Calculated properties

formula & case & method & remark & result \\
\hline
C1 (fluorite) NiSi$_2$(111) with Si termination and Cl coverage of 4.0 × 10¹⁴ atoms cm⁻² (randomly deposited, annealed) & mean of 2 samples, cut with its top layer 0.78 Å above the next (Ni) layer, 151 Å² surface cell & PBEsol + Boltzmann transport & the same calculation in r2SCAN missed its lab check on pure metals; the samples are probably one ordered structure & diffuseness 1 - p of electron scattering (share of drift momentum lost, 0 if specular) 0.567; added resistivity times thickness per surface of a thick film 16.05 μΩ cm nm \\
fcc Rh(100) with one adsorbed H atom per cell & 116 Å² surface cell & r2SCAN + Boltzmann transport & this method missed its lab check & diffuseness 1 - p of electron scattering (share of drift momentum lost, 0 if specular) 0.448; added resistivity times thickness per surface of a thick film 2.99 μΩ cm nm; diffuse-scattering cross-section per defect 4.5 Å²; rise in resistivity times thickness over the clean surface's, scaled to one defect per nm² 0.30 μΩ cm nm \\
hcp Ru(0001) under a thin melt-quenched SiO2 layer deposited with about 4 extra O atoms per nm² & layer of 42 atoms per nm², mean of 2 samples, 101 Å² surface cell & LAK + Boltzmann transport & the same calculation in r2SCAN missed its lab check; a learned potential made the layer & diffuseness 1 - p of electron scattering (share of drift momentum lost, 0 if specular) 0.621; added resistivity times thickness per surface of a thick film 4.46 μΩ cm nm \\
Al-terminated θ-CuAl$_2$(110) surface with one C adatom per supercell & cut with its top layer 1.35 Å above the next (Al) layer, termination variant 1, 163 Å² surface cell & LAK + Boltzmann transport & the same calculation in r2SCAN missed its lab check on pure metals & diffuseness 1 - p of electron scattering (share of drift momentum lost, 0 if specular) 0.651; added resistivity times thickness per surface of a thick film (averaged over current directions) 8.75 μΩ cm nm; added resistivity times thickness per surface of a thick film (current along [001]) 8.05 μΩ cm nm; added resistivity times thickness per surface of a thick film (current along [1-10]) 9.45 μΩ cm nm; diffuse-scattering cross-section per defect 42.4 Å²; rise in resistivity times thickness over the clean surface's, scaled to one defect per nm² 5.70 μΩ cm nm \\
bcc-Mo(111) + 1 C adatom/cell & 155 Å² surface cell & LAK + Boltzmann transport & the same calculation in r2SCAN missed its lab check & diffuseness 1 - p of electron scattering (share of drift momentum lost, 0 if specular) 0.894; added resistivity times thickness per surface of a thick film 10.63 μΩ cm nm; diffuse-scattering cross-section per defect -8.4 Å²; rise in resistivity times thickness over the clean surface's, scaled to one defect per nm² -1.00 μΩ cm nm \\
CsCl-type NiAl(110) with one F adatom per surface cell & 93 Å² surface cell & r2SCAN + Boltzmann transport & this method missed its lab check on pure metals & diffuseness 1 - p of electron scattering (share of drift momentum lost, 0 if specular) 0.259; added resistivity times thickness per surface of a thick film (averaged over current directions) 3.59 μΩ cm nm; added resistivity times thickness per surface of a thick film (current along [001]) 2.86 μΩ cm nm; added resistivity times thickness per surface of a thick film (current along [1-10]) 4.31 μΩ cm nm; diffuse-scattering cross-section per defect 5.1 Å²; rise in resistivity times thickness over the clean surface's, scaled to one defect per nm² 0.70 μΩ cm nm \\
fcc Rh(110) under a thin melt-quenched Al2O3 layer & layer of 49 atoms per nm², mean of 2 samples, 123 Å² surface cell & PBEsol + Boltzmann transport & the same calculation in r2SCAN missed its lab check; a learned potential made the layer & diffuseness 1 - p of electron scattering (share of drift momentum lost, 0 if specular) 0.736; added resistivity times thickness per surface of a thick film (averaged over current directions) 4.42 μΩ cm nm; added resistivity times thickness per surface of a thick film (current along [1-10]) 3.39 μΩ cm nm; added resistivity times thickness per surface of a thick film (current along [001]) 5.44 μΩ cm nm \\
CsCl-type RhAl(110) + 8.0 H/nm² (random deposition, annealed) & mean of 2 samples, 100 Å² surface cell & PBEsol + Boltzmann transport & the same calculation in r2SCAN missed its lab check on pure metals; a wider cell would probably scatter more & diffuseness 1 - p of electron scattering (share of drift momentum lost, 0 if specular) 0.400; added resistivity times thickness per surface of a thick film (averaged over current directions) 11.09 μΩ cm nm; added resistivity times thickness per surface of a thick film (current along [001]) 13.73 μΩ cm nm; added resistivity times thickness per surface of a thick film (current along [1-10]) 8.43 μΩ cm nm \\
Si-terminated fluorite CoSi2(111) under a thin melt-quenched TaN layer & layer of 44 atoms per nm², mean of 2 samples, cut with its top layer 0.77 Å above the next (Co) layer, 147 Å² surface cell & PBEsol + Boltzmann transport & the same calculation in r2SCAN missed its lab check on pure metals; a learned potential made the layer & diffuseness 1 - p of electron scattering (share of drift momentum lost, 0 if specular) 0.761; added resistivity times thickness per surface of a thick film 14.14 μΩ cm nm \\
annealed fcc Al(111) surface with 8.1 randomly deposited C atoms per nm² & mean of 2 samples, 111 Å² surface cell & r2SCAN + Boltzmann transport & this method missed its lab check & diffuseness 1 - p of electron scattering (share of drift momentum lost, 0 if specular) 0.915; added resistivity times thickness per surface of a thick film 8.67 μΩ cm nm \\
bcc W(110) roughened by a half-monolayer strip of its own atoms between two straight steps & steps about 12.9 Å apart, 71 Å² surface cell & r2SCAN + Boltzmann transport & this method missed its lab check & diffuseness 1 - p of electron scattering (share of drift momentum lost, 0 if specular) 0.512; added resistivity times thickness per surface of a thick film (averaged over current directions) 7.44 μΩ cm nm; added resistivity times thickness per surface of a thick film (current along [1-1-1], parallel to the steps) 5.34 μΩ cm nm; added resistivity times thickness per surface of a thick film (current along [1-12], across the steps) 9.54 μΩ cm nm \\
fcc Ag(111) with one adsorbed Ag atom per cell & 117 Å² surface cell & LAK + Boltzmann transport & the same calculation in r2SCAN missed its lab check & diffuseness 1 - p of electron scattering (share of drift momentum lost, 0 if specular) 0.263; added resistivity times thickness per surface of a thick film 4.08 μΩ cm nm; diffuse-scattering cross-section per defect 19.9 Å²; rise in resistivity times thickness over the clean surface's, scaled to one defect per nm² 3.09 μΩ cm nm \\